[r2SCAN on HSE06 geometries] wurtzite GaN, manganese-vacancy pair (MnGa–VN), spin-5/2 center with charge 0, near-Cs symmetry: total net spin on gallium atoms = 0.18 electrons, total net spin on manganese atoms = 4.46 electrons, total net spin on nitrogen atoms = 0.36 electrons